Formula  Symmetry  Case  Theory  Remark  Result
the gas-phase dissociation Sn(CH2Ph)Cl3 → SnCl3 + CH2Ph  -  -  PBE0-D3(BJ)//ωB97X-D3(BJ)  not checked against measurements  bond dissociation energy at 0 K 2.30 eV
gas-phase reaction GaHF2 → GaF2 + H  -  -  a collision-limit estimate on PBE0-D3(BJ)  not checked against measurements  upper-limit estimate of log10(k$_∞$ / s⁻¹) at T = 200 °C -18.8; upper-limit estimate of log10(k$_∞$ / s⁻¹) at T = 300 °C -12.6; upper-limit estimate of log10(k$_∞$ / s⁻¹) at T = 400 °C -8.3
hydroxylated α-Al$_2$O$_3$(0001) slab bearing 15.3 bridging OH per square nanometer of surface  -  band of the O-H stretch of OH bonded to two Al (the lower in wavenumber of 2 such; one mode per cell) at the reacting site before the step O-H* + SiCl4 → O-SiCl3* + HCl, cell covering 1.4 square nanometres  r²SCAN+rVV10  -  average length of the stretching bonds 0.961 Å; longitudinal Cartesian force constant between the bonded atoms 49.2 eV/Å²
O-precovered Ru(0001) (0.25 ML, hcp sites, 2×2)  -  Si atom (bonded to 2 N and 2 C) of intact adsorbed SiMe2(NMe2)2, adsorption density 0.99 nm⁻²  RPBE ΔSCF on r²SCAN+rVV10 geometries  not checked against measurements; the hole is probably overscreened in this small cell  core-level Si 2p3/2 binding-energy shift (relative to Si bonded to 2 N and 2 C in gaseous SiMe2(NMe2)2, after adding the adsorbate-free surface's work function) 0.24 eV
pristine RuAl(110)  -  C atom (bonded to H and 2 C, and to 2 Ru of the surface) of intact adsorbed Ru(EtCp)2, adsorption density 1.00 nm⁻²  r²SCAN ΔSCF on r²SCAN+rVV10 geometries  its lab check passed, but had no case like this; partly dissociated, with a bond stretched by over 18%; at best metastable, as a reacted form is lower  C 1s binding energy (referenced to the Fermi level, calibrated to one measured line) 284.58 eV
gaseous hexafluoroacetylacetone (enol) (Hhfac)  -  C atom (bonded to 3 F and C; C-F 1.32 to 1.35 Å, C-C 1.54 Å), single molecule in vacuum  HSE06 ΔSCF on r²SCAN+rVV10 geometries  -  C 1s binding energy (referenced to the vacuum level, calibrated to one measured line) 299.05 eV; C 1s binding energy shift relative to C bonded to 4 H in gas-phase CH$_4$ 8.21 eV
the gas-phase dissociative electron attachment e⁻ + Al(OSiH3) → Al + SiH3O⁻  -  -  ωB97M-V//ωB97X-D3(BJ)  not checked against measurements  thermodynamic threshold energy at 0 K 2.80 eV
(100)-(2×1) Si$_{0.5}$Ge$_{0.5}$ with one H on each dimer atom  -  etch step (*Ge)2(*SiH)GeH + H2O(g) → (*Ge)(*SiH)GeH(OH) + *GeH (H2O breaking the Ge-Ge back bond), simulation cell with a 1.22 nm² cross-section parallel to the surface  RPBE//r²SCAN+rVV10  not checked against measurements; one random arrangement of the alloy  E$_{ads}$ before reaction (negative = bound) 0.09 eV; energy of the product relative to the separated reactants 1.03 eV
gaseous Ti(CH3)2Cp2  -  -  PBE0-D3(BJ)  -  permanent electric dipole moment 1.71 D; HOMO level -6.64 eV; calculated HOMO–LUMO separation 5.26 eV; zero-point correction 635.1 kJ mol⁻¹; standard-state entropy at 298 K 463 J/(mol K)
monoclinic (P21/c) HfO2  -  clamped to the polar phase's (011) plane at -1% biaxial strain, in its own lowest orientation  HSE06 on r²SCAN+rVV10 geometries  not checked against measurements  ΔE$_{HOMO}$ relative to the polar Pca2_1 film, aligned at the anions -0.07 eV; conduction-band-minimum shift from the polar Pca21 film's value, anion-aligned -0.26 eV
diamond cubic Si  Fd$\bar{3}$m, cubic  H$_\text{i}$–Sb$_\text{Si}$ center, total spin moment of 0 μB in the +2 charge state and 1 μB in the +1 charge state  DFT-r2SCAN  one charge is never the lowest (negative U); the pair isn't bound at some charges; such barriers missed their lab check, and real ones can be far lower  ΔE$_b$ for e⁻ capture (Marcus), initial charge state +2 0.80 eV; classical activation energy for hole capture at charge +1, from the CC diagram 0.58 eV; Marcus barrier for hole capture in charge state +1 0.45 eV
a-SiO$_2$/a-InGaZnO$_4$ stack  -  O atom (bonded to 1 Si at 1.63 Å and 2 In at 2.21 to 2.31 Å; 0.5 Å into the amorphous InGaZnO4 from the interface) in a stack  r²SCAN ΔSCF on HSE06 geometries  atoms' shifts narrowly missed their lab check; one small model of the interface  O 1s binding energy shift relative to the average inside the amorphous InGaZnO$_4$ 0.37 eV
amorphous SiO2 with 4.1 F per nm²  -  etch step (*O)2SiF2 + CH3F(g) → (*O)SiF3 + *OCH3 (CH3F breaking the Si-O back bond), at the Si that starts bonded to F at 1.56, F at 1.58, O at 1.60 and O at 1.61 Å, whose 1.61 Å bond breaks, 1.45 nm² cell  transition-state theory on HSE06-D3(BJ)//r²SCAN+rVV10  r2SCAN+rVV10 missed its lab check on barriers; one patch of a glass that a learned potential made; one site of one small amorphous model; the surface is metastable, as it has a lower form  log₁₀ of the barrier-crossing rate (s⁻¹ per free site) from the gas phase at 25 °C and 1 Torr -37.7; log₁₀ of the barrier-crossing rate (s⁻¹ per free site) from the gas phase at 250 °C and 1 Torr -20.7; log₁₀ of the barrier-crossing rate (s⁻¹ per free site) from the gas phase at 600 °C and 1 Torr -11.4; log10 k (k in s⁻¹, reaction from the adsorbed state, 25 °C) -32.7; log10 k (k in s⁻¹, reaction from the adsorbed state, 250 °C) -14.0; log10 k (k in s⁻¹, reaction from the adsorbed state, 600 °C) -4.0
tetragonal WSi$_2$  I4/mmm, tetragonal  monocrystalline, zero surface specularity, mean over crystallographic orientations  r²SCAN with spin–orbit coupling + a Boltzmann size-effect model  not checked against measurements; its bulk resistivity comes from a calculation that missed its lab check  thin-film resistivity at 295 K and 5 nm thickness 57.7 μΩ cm; thin-film resistivity at 295 K and 10 nm thickness 36.6 μΩ cm; thin-film resistivity at 295 K and 20 nm thickness 24.7 μΩ cm; thin-film resistivity at 295 K and 50 nm thickness 16.7 μΩ cm
beta-Si3N4  P63/m  vacancy of N next to interstitial H, charge -2, on the N site with 3 Si at 1.73 to 1.74 Å, atom: Si with 1 H at 1.54 Å, 3 N at 1.95 to 2.08 Å and 2 Si at 2.41 Å, 1.1 Å from the defect  r²SCAN ΔSCF  such values missed their lab check; the frozen core may make Si's shifts 10 to 20% too large  Si 2p binding energy shift with respect to the pristine bulk -2.60 eV; initial-state contribution to the Si 2p core-level shift relative to the perfect crystal -1.92 eV; final-state term of the Si 2p CLS (referenced to the defect-free bulk) -0.68 eV
O dangling bond (backed by one Si) with added H near the interface of SiO2 on Si(001) (model 2)  -  within non-crystalline SiO$_2$, 3.8 Å from interface no. 2  DFT-HSE06  one site in one model  net magnetic moment (spin only) in charge state 0 0.00 Bohr magnetons
H-saturated Ge(100)-2×1 (two H per dimer, one on each Ge)  -  band of the umbrella of CH3 bonded to N (2 modes per cell) at the reacting site after the step Ge-H* + SiMe3(NMe2) → Ge-NMe2* + SiHMe3, cell covering 1.3 square nanometres  DFT-PBEsol  not checked against measurements; the product may have lower forms; rough, from few k-points  infrared intensity per cell, sum of the two in-plane polarizations 17 km/mol
gaseous tricarbonyl(1,3-cyclohexadiene)ruthenium (Ru(chd)(CO)3)  -  C atom (bonded to H, 2 C and Ru; C-C 1.43 to 1.51 Å, C-Ru 2.22 Å; one of 2 alike), single molecule in vacuum  r²SCAN ΔSCF on r²SCAN+rVV10 geometries  its lab check passed, but lacked some of these elements  C 1s binding energy (referenced to the vacuum level, calibrated to one measured line) 290.13 eV; C 1s binding energy shift relative to C bonded to 4 H in gas-phase CH$_4$ -0.71 eV; initial-state C 1s chemical shift referenced to C bonded to 4 H atoms in the free CH$_4$ molecule 1.25 eV; screening term in ΔE$_B$(C 1s) relative to C bound to 4 H in CH$_4$(g) -1.96 eV
ZrSiO$_4$ with an amorphous structure  -  one He atom, closest guest–host pair He···O at 2.08 Å, in one cell's bottleneck, bounded by a ring of 3 Zr, 4 Si and 7 O and centred 1.59 Å from the nearest atom of the glass without the guest  transition-state theory on r²SCAN+rVV10  this method missed its lab check on average over such films; a learned potential made the glass; uncertain by an order of magnitude or more; a real film may be far more permeable  log₁₀[P/(mol m⁻¹ s⁻¹ Pa⁻¹)] (that cell, dilute gas, 25 °C) -29.2; log₁₀[P/(mol m⁻¹ s⁻¹ Pa⁻¹)] (that cell, dilute gas, 200 °C) -23.3; log₁₀[P/(mol m⁻¹ s⁻¹ Pa⁻¹)] (that cell, dilute gas, 400 °C) -20.3; log₁₀[P/(mol m⁻¹ s⁻¹ Pa⁻¹)] (that cell, dilute gas, 900 °C) -17.3
amorphous HfO2 on amorphous SiO2  -  Si atom (bonded to 4 O at 1.59 to 1.71 Å; 2.3 Å from the defect's centre; 1.8 Å into the amorphous SiO2 from the interface) at interstitial H (charge +1; 2.3 Å into the amorphous SiO2 from the interface) in a stack  PBEsol ΔSCF on HSE06 geometries  atoms' shifts narrowly missed their lab check; one small model of the interface; includes a wider rearrangement of the stack; atoms move off their sites; the frozen core made Si's shifts 12% too large in test molecules  Si 2p core-level shift relative to the same atom in the defect-free structure 0.47 eV; initial-state component of the Si 2p CLS vs. the same atom in the defect-free cell 0.41 eV; final-state (screening) contribution to the Si 2p binding energy shift relative to the same atom in the defect-free structure 0.06 eV
N_O in a-InGaZnO$_4$ (cooling rate 3 K/ps)  -  threefold O site in the pristine host, with Ga at 1.84 Å and In at 2.06 and 2.12 Å  DFT-r2SCAN  a learned potential made the glass; not checked against measurements, and a related check on crystals missed; one site in one model  ε(1−/1+) − E$_v$ 0.80 eV
isolated Li⁰–Mn⁰ atom pair  -  zero of energy at infinitely separated atoms, lowest electronic state obtained  scalar-relativistic CCSD(T)  not checked against measurements  pair interaction energy at an interatomic distance of 0.7 Å 66.66 eV; pair interaction energy at an interatomic distance of 0.8 Å 40.84 eV; pair interaction energy at an interatomic distance of 0.9 Å 25.42 eV; pair interaction energy at an interatomic distance of 1 Å 16.47 eV; pair interaction energy at an interatomic distance of 1.1 Å 11.37 eV; pair interaction energy at an interatomic distance of 1.2 Å 8.453 eV
the gas-phase silylation Ir(C2H4)2Cp + SiH4 → Ir(C2H4)2(SiH3) + CpH  -  -  PBE0-D3(BJ)//ωB97X-D3(BJ)  not checked against measurements  singlet TS enthalpy at 298 K with respect to the isolated reactants (step 2 of 2) 100.9 kJ mol⁻¹
Ni2Si  Pnma  -  DFT-r2SCAN  not checked against measurements  ballistic-limit conductance per cross-sectional area, current crossing the (111) plane 0.664 ×10¹⁵ S/m²; mean ballistic G/A, averaged over all planes 0.654 ×10¹⁵ S/m²
the aqueous cleavage of the Y-O bond of YCl2(H2O)-OY(OH)2(H2O) (a cluster model of Y2O3) by HCl  -  3 further explicit waters, etchant at 1 mol/L, its parts already together, a path on which the metal first binds the new group  LC-ωPBE-D3(BJ)/SMD//B3LYP-D4  this method missed its lab check; includes the metal's uptake of water; the metal may hold too few waters; forms with a further bridge, which can be much lower, were left out  Gibbs free energy of the reactant complex relative to the separated reactants at 25 °C -140.1 kJ mol⁻¹; G$_{rel}$ of the 1st TS (forming Y–Cl bond, 25 °C, zero at separated reactants) -121.7 kJ mol⁻¹; relative free energy ΔG of IM1 at 25 °C (bond still intact, new ligand other than water at the metal centre, separated reactants taken as zero) -148.7 kJ mol⁻¹; free energy at 25 °C of the second activated complex (2 hydrogen transfers) relative to the sum of the individual reactant free energies -94.7 kJ mol⁻¹; relative free energy of the bond-intact second intermediate bearing a new non-aqua ligand on the metal (25 °C, sum of isolated reactants set to zero) -92.7 kJ mol⁻¹; ΔG(TS3, Y–O cleavage) vs. separated reactants at 25 °C -83.2 kJ mol⁻¹
reaction Co(Me-amd)* + H* → Co* + HMe-amd* on Si-terminated CoSi2(111)  -  HMe-amd: N,N'-dimethylacetamidine, Me-amd: N,N'-dimethylacetamidinate  harmonic transition-state theory on optB88-vdW//rev-vdW-DF2  the same calculation in rev-vdW-DF2 missed its lab check on barriers; only an estimate, as no saddle converged  log10(k$_f$/s⁻¹) at 200 °C, per site at unit coverages 0.6; log10(k$_f$/s⁻¹) at 300 °C, per site at unit coverages 2.8; log10(k$_f$/s⁻¹) at 400 °C, per site at unit coverages 4.3; log10 k$_b$ (s⁻¹ per site, unit coverages) at 300 °C 9.3
AlMe2(OiPr) adsorbed on hydroxylated anatase TiO2(001), with 4.7 terminal OH per nm²  -  coverage 0.78 per nm², intact  HSE06-D3//r²SCAN+rVV10  not checked against measurements; the real surface's reconstruction is left out; counts from the monomer, though the vapour can be largely dimers  E$_{ads}$ (negative for stable adsorption) -2.47 eV
Nd-doped tetragonal (P42/nmc) HfO$_2$ with Nd on 6.25% of cation sites and compensating vacancies on 1.56% of O sites  -  Hf$_{30}$Nd$_2$O$_{63}$ SQS supercell, one configuration, matched to the polar phase's (111) plane at -2% biaxial strain, own lowest-energy orientation  HSE06 on r²SCAN+rVV10 geometries  not checked against measurements; the tetragonal cell is distorted, and is tetragonal only on average; 4f levels left out  calculated E$_{gap}$ (counting any defect levels) 5.84 eV
uncovered (110) face of molybdenum  -  band of the rock of CH3 bonded to C (mixed with the twist of CH2 bonded to C and S; the higher in wavenumber of 2 such; one mode per cell) at the reacting site after the step EtSH → SEt* + H* (EtSH dissociates at a bond to H), cell covering 1.1 square nanometres  r²SCAN+rVV10  the product may have lower forms  relative weight of the specified vibration in the band 32 %
amorphous In-Ga-Zn oxide (In:Ga:Zn = 1:2:1)  -  Ga atom (with a share of the trapped electrons; neighbours O at 1.90, 1.99, 2.00 and 2.20 Å; nearest metal Zn at 2.45 Å; 2.6 Å from the defect) at interstitial H (charge -1; as a hydroxyl; nearest metals Ga at 2.5 Å, Ga at 2.6 Å, Ga at 2.6 Å, Ga at 2.6 Å and In at 2.6 Å)  LAK on r²SCAN geometries  such values missed their lab check; a learned potential made the glass; metals trap two of the electrons, and in HSE06 such forms are almost never as stable as charge +1  ⁷¹Ga C_Q -23.6 MHz; asymmetry parameter of the nuclear quadrupole interaction 0.28
non-polar orthorhombic (Pbcn) HfO2 with La on 12.5% of the cation sites and Ta on 12.5% of the cation sites  -  stress-free, one quasi-random Hf24La4Ta4O64 cell  DFT-r2SCAN  not checked against measurements  smallest pseudocubic lattice constant 4.996 Å; b$_{pc}$ (a$_{pc}$ ≤ b$_{pc}$ ≤ c$_{pc}$) 5.247 Å; length of the longest pseudocubic cell edge 5.707 Å
freestanding (101)-oriented ZrO$_2$ thin film 8 cation layers thick, cut from the ferroelectric orthorhombic Pca2_1 phase  -  polar axis [001], substitutions of 2 Cl for one O, 1 per side per 37 Å², surfaces named by the polarization before relaxation  PBEsol on r²SCAN+rVV10 geometries  not checked against measurements; the film left that phase as it relaxed, and what it became depends on the search  area-normalized excess energy ΔE/2A (average of both faces, relative to the crystal and free HCl and H$_2$O at 0 K) 0.498 J m⁻²; formation energy relative to bulk monoclinic P21/c and gas-phase HCl and H$_2$O at 0 K 196.4 meV per cation; reaction energy ΔE$_r$ of the pristine film with HCl, releasing H$_2$O, per O replaced by 2 Cl (negative if favourable) -2.975 eV; E$_{vac}$ at the face with positive polarisation charge referenced to E$_{vac}$ at the face with negative polarisation charge 0.01 eV